First-principles data

Crystal  Symmetry  Method  Result
BaLa3Te4  Cmmm  r2SCAN+rVV10  closest La–Te contact distance 3.21 angstrom; closest Ba–Te contact distance 3.36 angstrom
C$_{12}$H$_{14}$N$_2$O$_7$S  P-1, triclinic  r2SCAN+rVV10  closest H–O contact distance 0.97 angstrom; closest H–N contact distance 1.01 angstrom; closest C–H contact distance 1.08 angstrom; closest C–O contact distance 1.23 angstrom; closest C–N contact distance 1.34 angstrom; shortest C–C bond length 1.38 angstrom
Cs$_4$OBr$_2$  I4/mmm, tetragonal  r2SCAN+rVV10  closest Cs–O contact distance 2.77 angstrom; closest Cs–Br contact distance 3.71 angstrom
Li$_3$Ce$_2$AgSe$_6$  C2/m, monoclinic  r2SCAN  closest Li–Se contact distance 2.77 angstrom; closest Ce–Se contact distance 2.84 angstrom; closest Ag–Se contact distance 2.91 angstrom
TiNiCuAl  F-43m, cubic  r2SCAN  closest Ni–Al contact distance 2.56 angstrom; closest Ti–Cu contact distance 2.56 angstrom; closest Ti–Ni contact distance 2.56 angstrom
K$_2$CoBr$_5$  I4mm, tetragonal  r2SCAN+U+rVV10  closest Co–Br contact distance 2.44 angstrom; closest K–Br contact distance 3.46 angstrom
Rb$_3$PaPu$_3$S$_8$  R-3m, rhombohedral  r2SCAN+rVV10  closest Pa–S contact distance 2.73 angstrom; closest Pu–S contact distance 2.80 angstrom; closest Rb–S contact distance 3.34 angstrom
La$_4$Bi$_2$AsS  Imma, orthorhombic  r2SCAN+rVV10  closest La–As contact distance 3.07 angstrom; closest La–S contact distance 3.07 angstrom; closest La–Bi contact distance 3.25 angstrom
PbZnNiO$_4$  Imma, orthorhombic  r2SCAN+U  closest Zn–O contact distance 1.99 angstrom; closest Ni–O contact distance 2.08 angstrom; closest Pb–O contact distance 2.13 angstrom
AcBiCr$_2$O$_6$  R3, rhombohedral  r2SCAN+U  closest Cr–O contact distance 1.97 angstrom; closest Bi–O contact distance 2.35 angstrom; closest Ac–O contact distance 2.55 angstrom
Pt5AlSb  P4/mmm  r2SCAN  closest Pt–Sb contact distance 2.70 angstrom; closest Pt–Al contact distance 2.74 angstrom; shortest Pt–Pt bond length 2.74 angstrom
Sc2Rh5AuB2  P4/mbm  r2SCAN  closest Rh–B contact distance 2.16 angstrom; closest Sc–B contact distance 2.65 angstrom; closest Rh–Au contact distance 2.71 angstrom